Computed values

Crystal, Symmetry, Case, Theory, Result
Cd4Te3Se, Pmm2, -, r2SCANh, computed min. direct gap 1.48 eV; mass density 5.67 g/cm3
Ba2PtO3, Immm, -, r2SCAN+rVV10, mass density 8.25 g/cm3; energy above the lowest-energy combination of other phases -6 meV atom⁻¹; cohesive energy 5.43 eV atom⁻¹
Fe₃Te₄, I4̄2m, (101) surface, DFT-r2SCAN, surface formation energy 0.3 J/m^2
Ca2Sb, I4/mmm, -, r2SCAN+rVV10, modulus of elasticity in shear 30 GPa; modulus of elasticity 72 GPa